Computed values

Crystal, Space group, System, Theory, Remark, Result
CHNH* dissociating to CNH* + H* on Al/Cu-terminated η2-CuAl(001) (b < c < a), -, -, RPBE//rev-vdW-DF2, -, activation energy from the adsorbed reactant 1.89 eV
amorphous indium gallium oxide with an atomic In:Ga ratio of 1:2, -, "Ga atom (bonded to 5 O; to 4 O without the defect; 3.19 Å from the defect) at an O vacancy holding two H (charge +2; as one H on metal and a hydroxyl; the missing O was bonded to 3 Ga; nearest metals Ga at 1.8 Å, Ga at 2.3 Å, Ga at 2.7 Å, Ga at 3.0 Å and Ga at 3.0 Å)", HSE06 on r2SCAN geometries, such values missed their lab check; a learned potential made the glass, ⁷¹Ga quadrupole coupling C_Q (eQV_zz/h) 19.5 MHz
bare rutile GeO2(110), -, "ordered monolayer of the sulfonic acid C12H26O3S (R-SO3H → RSO3* + H*, R = dodecyl, H* on a surface anion), 4.2 molecules per nm², 3 per cell", r2SCAN+rVV10 on rev-vdW-DF2 geometries, not checked against measurements; sensitive to the slab's thickness; not every molecule is bonded to the surface, reaction energy per molecule relative to the uncoated surface and gas-phase molecules (negative = favorable) -2.99 eV
Si dangling bond (backed by three O) with added NH2 near the interface of SiO2 on Si0.5Ge0.5(001) strained to Si, -, 3.2 Å into the a-SiO2 from interface 2, r2SCAN, "one site in one model; the site was built around H, so may be tight; a lower structure may be missing; its depth differs with its charge; not checked against measurements", "E_bind (>0 = bound) relative to free NH2•, charge 0 before and after 4.94 eV; binding energy of NH2 (positive for bound) referenced to the free NH2 radical, E_F at the valence-band maximum of Si0.5Ge0.5 4.94 eV; E_bind (gas-phase NH2 radical reference, >0 = bound), E_F at midgap of Si0.5Ge0.5 4.94 eV; E_b(NH2) relative to the isolated NH2 radical, E_b > 0 if bound, E_F = E_C of Si0.5Ge0.5 4.94 eV"
gas-phase dissociative ionization e⁻ + TeMe(NiPr2) → Te(NiPr2)⁺ + CH3 + 2 e⁻, -, -, CCSD(T)//ωB97X-D3(BJ), not checked against measurements; a ground state's spin is unsure, 0 K thermochemical threshold energy 9.09 eV
"amorphous multicomponent oxide with In, Ga and Zn cations in a mole ratio of 5:1:6", -, "Zn atom (bonded to 4 O; 3.74 Å from the defect) (the higher in shift of 2 such) at interstitial H (charge -1; as a hydroxyl; nearest metals Zn at 2.5 Å, Zn at 2.6 Å, Ga at 2.7 Å, In at 2.7 Å and In at 2.8 Å)", r2SCAN, "not checked against measurements; a learned potential made the glass; it may ionize in a larger cell; metals trap two of the electrons, and in HSE06 such forms are almost never as stable as charge +1; includes a lasting rearrangement of the glass; without the cell's charged background, about 0.2 eV higher per unit of positive charge; with the core hole its sign may differ", "initial-state contribution to the Zn 1s binding energy shift from the average over Zn atoms in the defect-free film -0.03 eV; Zn 1s BE shift (initial state only, same atom, defective minus pristine) 0.11 eV"
interstitial H near the HfO2/In-terminated InAs(001) interface, -, "1.3 Å into the InAs from interface 1, the upper cation-terminated (001) face of InAs against HfO2, bonded to 1 O at charge +1, bonded to 1 O at charge -1", HISS, one site in one model; shallow levels aren't counted; its depth differs with its charge, equilibrium defect charge state across the full band gap of InAs 1 e
vitreous Ta3N5, -, "reaction Ta-N + H2 → Ta-H + H-N of one molecule with one Ta-N bond, for one 2.01 Å Ta–N linkage taken as typical, its attacked Ta having 6 bonds to N and its outgoing N bridging 4 Ta at 87°, 94° and 152° to the linkage", r2SCAN+rVV10, a learned potential made the glass; other bonds change too; the attacked bond doesn't fully break, zero-point energy correction to the reaction energy (relative to the free gas and the empty glass) 0.25 eV
4H-silicon carbide, -, "Be incorporated on the Si sublattice paired with vanadium incorporated on the Si sublattice, 4H polytype, charge -1, on the Si site with 4 C at 1.88 to 1.89 Å and the Si site with 4 C at 1.89 to 1.90 Å, atom: C with 1 V at 1.83 Å, 2 Si at 1.85 to 1.86 Å and 1 Be at 2.05 Å, 1.8 Å from the defect", HSE06 ΔSCF on r2SCAN geometries, such values missed their lab check, C 1s BE shift referenced to the same crystallographic site in the pristine host -0.87 eV; C 1s binding energy minus its site-averaged value in the defect-free lattice -0.89 eV
hexagonal La2O3, P-3m1, "Sc on La's site, charge +1, spin 1/2, about Cs symmetry, nucleus: La with 7 O at 2.33 to 2.77 Å, 2.77 Å from the atom with the most spin, mean of 2 alike", HSE06, the isotropic part lacks core polarization, principal ¹³⁹La hyperfine coupling of smallest magnitude -13.8 MHz; ¹³⁹La A-tensor principal component (intermediate in magnitude) -14.4 MHz; lanthanum-139 principal hyperfine constant A_zz (largest in magnitude) -16.5 MHz
gas-phase dissociative ionization e⁻ + As(NH2)(NHtBu)2 → As(NH2)(NHtBu) + NHtBu⁺ (rearranged) + 2 e⁻, -, -, PBE0-D3(BJ)//ωB97X-D3(BJ), not checked against measurements, 0 K thermochemical threshold energy 7.59 eV
hydroxylated (101) face of α-cristobalite SiO2 with 4.9 OH nm⁻² present as single silanols, -, "band of the antisymmetric Si-N stretch of N bonded to two C and Si (mixed with the symmetric N-C stretch of CH3 bonded to N; one mode per cell) at the reacting site after the step O-SiMe3* + SiH(NMe2)3 → O-SiH(NMe2)2* + SiMe3(NMe2) (earlier: SiMe3(NMe2) binds at O-H and loses NMe2 as HNMe2), cell area 1.6 nm²", PBEsol, "such values missed their lab check in r2SCAN+rVV10; the product may have lower forms; less sure, as it couples to atoms that were held", harmonic frequency 689 cm⁻¹